amorphous La2O3 with one added Sb atom (charge +3, Fermi level at mid-gap, mean over cells' lowest sites) was studied in DD-PBE0 on r²SCAN geometries (remark: not checked against measurements; a learned potential made the glass; the glass settled further in some cells; this method may prefer other sites), where its solution energy relative to an isolated Sb atom equals -3.53 eV.